DFT results

formula; system; method; remark; result
O vacancy with 2 neighboring O replaced by 2 N, near the a-Al2O3/a-InGaZnO4 interface; 5.1 Å into the a-Al2O3 from interface 1; HISS; "one site in one model; a nearby site is lower; a lower state of another sort isn't counted; a lower structure may be missing; includes a wider rearrangement of the stack; not checked against measurements"; passivation reaction energy, atom exchange with N2 and O2 molecules, negative for an exothermic reaction, with the Fermi level at mid-gap of amorphous InGaZnO4 8.13 eV
O vacancy with 2 neighboring O replaced by 2 N, near the a-Al2O3/a-InGaZn4O7 interface; 0.2 Å into the a-Al2O3 from interface 1; HISS; "one site in one model; a nearby site is lower; a lower state of another sort isn't counted; a lower structure may be missing; includes a wider rearrangement of the stack; not checked against measurements"; passivation reaction energy, atom exchange with N2 and O2 molecules, negative for an exothermic reaction, with the Fermi level at mid-gap of amorphous InGaZn4O7 8.26 eV
V_O–N complex (2 N in place of 2 O next to the vacancy) near the a-SiO2/a-InGaZnO4 interface in model 2; 0.4 Å into the a-SiO2 from interface 1; HISS; "one site in one model; includes a wider rearrangement of the stack; not checked against measurements"; passivation reaction energy, atom exchange with N2 and O2 molecules, negative for an exothermic reaction, with the Fermi level at mid-gap of amorphous InGaZnO4 8.09 eV